Calculated properties

CaNiC (P42/mmc); r2SCAN; density of states within about 0.2 eV of the Fermi energy: 0.380 states/eV per atom; Voigt–Reuss–Hill shear modulus: 47.10 GPa; E_VRH: 122.4 GPa; C11: 300.1 GPa; C12: 28.93 GPa; C13: 45.37 GPa
4H-Ag (P63/mmc), -1% biaxial strain in the (0001) plane; PET-OMAD-S (machine-learned potential) (remark: without LO-TO splitting); highest-frequency Γ mode without LO–TO splitting: 176 1/cm
CsPbBr3 (R-3c), -1.5% biaxial strain in the (0001) plane; HSE06; relative change in the (0001) interplanar spacing: 2.146 %
ScHfN2 (R-3m); PBEsol; lowest q = 0 optical phonon frequency ν_opt (minus sign if imaginary): 186.5 1/cm; ab-plane electron-phonon resistivity at 300 K: 9.843 uOhm cm; phonon-induced electrical resistivity in the c direction at 300 K: 9.884 uOhm cm; electron-phonon coupling strength λ: 0.405; electron mean free path at 300 K: 10.71 nm
Ba2GaNbO6 (Fm-3m); r2SCAN; ε(0): 32.9
CrGeF6 (P-1), constrained to the CuGeF6 lattice; MACE-MPA-0 (machine-learned potential) (remark: without LO-TO splitting); highest-frequency Γ mode without LO–TO splitting: 605 1/cm
B2PAs (I-42d), +1.6% biaxial (100) strain at constant perpendicular cell length; PBE0-1/3; calculated E_gap: 2.90 eV
In3PtSn8 (Pm-3m); r2SCAN; ρ: 7.227 g/cm3; average nearest-neighbour interatomic distance: 2.899 angstrom; lattice constant a: 6.994 angstrom; average In-site bond length (8 nearest neighbors): 3.099 angstrom
Sc4N3 (Pm-3m); HSE06; density of states within about 0.2 eV of the Fermi energy: 0.429 states/eV per atom; Voigt–Reuss–Hill shear modulus: 135.7 GPa; E_VRH: 324.6 GPa; C11: 345.2 GPa; C12: 94.75 GPa; C44: 143.1 GPa
MgCdO2 (R3m), +3.6% biaxial (0001) strain at constant perpendicular cell length; HSE06; calculated E_gap: 2.12 eV
MgWS4 (P2/c); PET-MAD-S 1.6 (machine-learned potential); lowest q = 0 optical phonon frequency ν_opt (minus sign if imaginary): 50.64 1/cm
In2Al2N3Sb (Pm), ε_biax = +3% in the (100) plane; r2SCAN; V/N: 17.3 Å³/atom